DFT results

Ca2PF (R-3m) by DFT-HSE06 -> theoretical energy band gap 1.96 eV